Compound; Space group; Theory; Result
monoclinic Fe2(TeO3)Cl2; No. 11; r2SCAN+U+rVV10; "O–Te nearest-neighbor distance 1.89 Å; Fe–O nearest-neighbor distance 2.01 Å; Fe–Cl nearest-neighbor distance 2.37 Å"
tetragonal Ni2RuPt; No. 123; r2SCAN; "Ni–Ru nearest-neighbor distance 2.54 Å; Ni–Pt nearest-neighbor distance 2.63 Å"
orthorhombic Ca3SnTe4; No. 65; r2SCAN+rVV10; "Ca–Te nearest-neighbor distance 3.18 Å; Sn–Te nearest-neighbor distance 3.18 Å"
monoclinic Pd8PtAs2; No. 12; r2SCAN; "Pd–As nearest-neighbor distance 2.40 Å; Pd–Pt nearest-neighbor distance 2.68 Å"
rhombohedral Na3Tb3ZrS8; No. 166; r2SCAN; "Zr–S nearest-neighbor distance 2.60 Å; Tb–S nearest-neighbor distance 2.74 Å; Na–S nearest-neighbor distance 2.90 Å"
BiMgIrO6; P-31c; r2SCAN; "Ir–O nearest-neighbor distance 1.93 Å; Mg–O nearest-neighbor distance 2.16 Å; Bi–O nearest-neighbor distance 2.18 Å"
monoclinic Au7In2Ga2; No. 12; r2SCAN; "Au–Ga nearest-neighbor distance 2.56 Å; shortest Au–Au distance 2.81 Å; Au–In nearest-neighbor distance 2.84 Å"
hexagonal RhNb3S6; No. 182; r2SCAN; "Rh–S nearest-neighbor distance 2.41 Å; Nb–S nearest-neighbor distance 2.46 Å"
Sr6CrN5; P63/mcm; r2SCAN; "Cr–N nearest-neighbor distance 1.79 Å; Sr–N nearest-neighbor distance 2.57 Å"
tetragonal Sr5Si3F; No. 140; r2SCAN; "shortest Si–Si distance 2.40 Å; Sr–F nearest-neighbor distance 2.48 Å; Sr–Si nearest-neighbor distance 3.27 Å"
Mn4CoGaN2; P-6m2; r2SCAN; "Mn–N nearest-neighbor distance 2.01 Å; Mn–Co nearest-neighbor distance 2.55 Å; Mn–Ga nearest-neighbor distance 2.70 Å"
rhombohedral Pu2BrCl4; No. 166; r2SCAN+U; "Pu–Br nearest-neighbor distance 2.91 Å; Pu–Cl nearest-neighbor distance 2.91 Å"
hexagonal HfZrBiP; No. 186; r2SCAN; "Hf–P nearest-neighbor distance 2.57 Å; Zr–P nearest-neighbor distance 2.61 Å; Hf–Bi nearest-neighbor distance 3.01 Å"
monoclinic KLiTiTe3; No. 11; r2SCAN+rVV10; "Li–Te nearest-neighbor distance 2.68 Å; Ti–Te nearest-neighbor distance 2.73 Å; K–Te nearest-neighbor distance 3.48 Å"
CaNiSn4; Cmcm; r2SCAN; "Ni–Sn nearest-neighbor distance 2.57 Å; shortest Sn–Sn distance 3.08 Å; Ca–Sn nearest-neighbor distance 3.19 Å"
orthorhombic La3Au9Sn2; No. 71; r2SCAN; "shortest Au–Au distance 2.70 Å; Au–Sn nearest-neighbor distance 2.78 Å; La–Au nearest-neighbor distance 3.23 Å"